At the r2SCAN meta-GGA level, Hf2TaC3 (C2/m) (C2/m order with 50% unlike pairs) shows a formation energy of -1.07 eV/atom.
At the r2SCAN meta-GGA level, orthorhombic ordered Sn0.5Ge0.5O (Cmc2_1, no. 36) (remark: doubtful: it includes the strain energy of another functional's geometry) shows a formation energy of -1.11 eV/atom.
At the DFT (PBEsol) level, orthorhombic FeNi3 (Pmmn, no. 59) shows a formation energy of -0.06 eV/atom.
At the r²SCAN+D4 level, hexagonal NaSb (P6_3/mmc, no. 194) (starting from the NiAs-type structure) (remark: doubtful: it includes the strain energy of another functional's geometry) shows a formation energy of 0.13 eV/atom. When NaSb (P21/c) is measured, the formation enthalpy is -66.2 kJ/mol, or -0.343 eV/atom.
At the DFT (PBE) level, rhombohedral ZnGeSe2 (R-3m, no. 166) shows a formation energy of -0.31 eV/atom.
According to PET-OMat-S (machine-learned potential), hexagonal RuZrC (P-62m, no. 189) has a formation energy of -0.31 eV/atom.
At the DFT-LDA level, rhombohedral AlTa (R-3m, no. 166) shows a formation energy of -0.05 eV/atom. Measurements on AlTa (phase not stated) find a formation enthalpy of -19.2 kcal/mol (298 K).
At the DFT (PBEsol) level, trigonal Au2InSb3 (P3m1, no. 156) shows a formation energy of 0.05 eV/atom.
According to vdW-DF-cx, rhombohedral ordered Sc0.8In0.2N (R-3m, no. 166) (remark: doubtful: it includes the strain energy of another functional's geometry) has a formation energy of -1.68 eV/atom.
At the DFT (PBEsol) level, monoclinic ordered Cd0.5Hg0.5Se0.75Te0.25 (Pm, no. 6) shows a formation energy of -0.35 eV/atom.
According to DFT (PBEsol), cubic Eu3Sb5O12 (I-43m, no. 217) has a formation energy of -2.03 eV/atom.
At the rSCAN level, monoclinic ordered Sn0.25Ge0.75S (Pm, no. 6) (remark: doubtful: it includes the strain energy of another functional's geometry) shows a formation energy of -0.32 eV/atom.
According to PBE+U, FeHg3OF6 (P63mc) has a formation energy of -1.68 eV/atom.
According to DFT (PBE), Sn2GeSi5 (Cmm2) has a formation energy of 0.13 eV/atom.
According to r2SCAN meta-GGA, monoclinic Ni2PdRuSi2Ge2 (Pm, no. 6) has a formation energy of -0.40 eV/atom.
According to SCAN, tetragonal Al4Ti3Nb (P4/mmm, no. 123) (remark: doubtful: it includes the strain energy of another functional's geometry) has a formation energy of -0.44 eV/atom.
According to MACE-MPA-0+D3(BJ) (machine-learned potential), rhombohedral LuGaO3 (R3c, no. 161) has a formation energy of -2.97 eV/atom.
According to MACE-MPA-0 (machine-learned potential), rhombohedral AlSc2LaO6 (R32, no. 155) has a formation energy of -3.33 eV/atom.
According to PET-OMat-S (machine-learned potential), tetragonal Pd2Fe3 (I4/mmm, no. 139) has a formation energy of -0.04 eV/atom.
According to RPBE, IrNi3Si4 (Pm) (remark: doubtful: it includes the strain energy of another functional's geometry) has a formation energy of -0.52 eV/atom.
At the DFT (PBE) level, Ti3Pt3Ni2 (Ibam) shows a formation energy of -0.76 eV/atom.
According to DFT (PBEsol), cubic BiCa6SbN2 (Fm-3m, no. 225) has a formation energy of -1.14 eV/atom.
At the PET-OMat-S (machine-learned potential) level, trigonal Al2Pt3Ti (P-3m1, no. 164) shows a formation energy of -0.95 eV/atom.
According to PET-OMat-S (machine-learned potential), Mg14ZnGa (Amm2) has a formation energy of -0.02 eV/atom.
According to PET-MAD-S 1.6 (machine-learned potential), rhombohedral As2STe2 (R3m, no. 160) (remark: doubtful: it includes the strain energy of another functional's geometry) has a formation energy of 0.06 eV/atom.
At the PBE+D3(BJ) level, rhombohedral Ga4BAs5 (R3m, no. 160) shows a formation energy of -0.15 eV/atom.
According to r2SCAN meta-GGA, rhombohedral PdBi (R-3m, no. 166) (remark: doubtful: it includes the strain energy of another functional's geometry) has a formation energy of -0.11 eV/atom.
At the DFT (PBEsol) level, orthorhombic Bi2Ba (Cmcm, no. 63) shows a formation energy of -0.68 eV/atom.
According to DFT (PBEsol), NbP (Pnma) has a formation energy of -0.96 eV/atom.
According to RPBE, orthorhombic ordered Co2Hf0.5Ti0.5Si2 (Cmmm, no. 65) has a formation energy of -0.64 eV/atom.
At the DFT (PBEsol) level, NaBiSeTe (P3m1) shows a formation energy of -0.40 eV/atom.
According to r2SCAN meta-GGA, tetragonal Sc2YLaO6 (I-42m, no. 121) (remark: doubtful: it includes the strain energy of another functional's geometry) has a formation energy of -3.77 eV/atom.